Simulation summary

transition-state theory on ωB97M(2)//PBE0-D3(BJ) run on gas-phase reaction SiH3(tBu) → SiH4 + Me2C=CH2 (remark: not checked against measurements) finished: log10 of the HPL rate constant k∞ in s⁻¹ at 200 °C = -27.4, log10 of the HPL rate constant k∞ in s⁻¹ at 300 °C = -20.3, log10 of the HPL rate constant k∞ in s⁻¹ at 400 °C = -15.3
transition-state theory on r2SCAN-D4//PBE0-D3(BJ) run on gas-phase reaction TaCl4(NMe2) → TaHCl4 + MeN=CH2 (remark: not checked against measurements; the saddle lies below the separated products) finished: log10 of the HPL rate constant k∞ in s⁻¹ at 200 °C = -7.5, log10 of the HPL rate constant k∞ in s⁻¹ at 300 °C = -3.9, log10 of the HPL rate constant k∞ in s⁻¹ at 400 °C = -1.4